Calculated properties

We ran DFT (LDA) on Zn2AuPdSr2 (space group Pmc21, #26) (remark: doubtful: it includes the strain energy of another functional's geometry) and found that its energy of mixing from SrPdZn and SrAuZn in the Pnma structure is -0.473 meV/atom.